compound, system, theory, remark, "log10(net TOF / s⁻¹) at 150 °C, without competing reactions", "log10(net TOF / s⁻¹) at 250 °C, without competing reactions", "log10(net TOF / s⁻¹) at 350 °C, without competing reactions"
amorphous HfO2 surface with an OH density of 6.7 nm⁻², "reaction HfCl4 → HfCl3* + Cl* at a full inhibitor layer of methanethiol (bound by MeSH + OH* → CH3S* + H2O; 3.3 per nm²), less one molecule per cell,, 1.19 nm² cell, gas at 10 Pa", transition-state theory on ωB97M-V//r2SCAN+rVV10, "not checked against measurements; one patch of a glass that a learned potential made; the product can fall back, so it assumes a further step that takes 1 s; with estimated vibrations", -0.4, -0.2, -0.2